Computed values

Q: What does r2SCAN+rVV10 give for Hf<sub>2</sub>BSb in P6<sub>3</sub>/mmc (partner: Mg(0001))?
A: The DFT (r2SCAN+rVV10) work of adhesion to the magnesium (0001) surface is 2.41 J m-2.